Computed values

AlN [P63mc], Na on Al's site at the threading mixed (a+c) dislocation, Burgers vector 1/3⟨11-23⟩, line along [0001], glide plane (1-100), lowest core structure found, one defect per 10.0 Å of line / r2SCAN meta-GGA / Na nearest-neighbour distance at the dislocation core (q = -2): 2.29 angstrom / Löwdin atomic charge of Na at the dislocation core (defect charge state -2): 0.82 e / separation between the most favourable binding site and the centre of the dislocation core in charge state -2: 3.3 angstrom / ΔV/V (Voronoi) of its most favorable site in the clean core (q = -2): 12.3 %
cubic silicon [Fd-3m, cubic], Na interstitial at the 30° Shockley partial dislocation, Burgers vector 1/6⟨112⟩, line along ⟨110⟩, glide plane (111), core structure: glide set, with its core atoms paired along the line, one defect per 15.4 Å of line / r2SCAN meta-GGA / Na nearest-neighbour distance at the dislocation core (q = +1): 2.75 angstrom / Löwdin atomic charge of Na at the dislocation core (defect charge state +1): 0.77 e / separation between the most favourable binding site and the centre of the dislocation core in charge state +1: 0.9 angstrom / ΔV/V (Voronoi) of its most favorable site in the clean core (q = +1): 3.1 %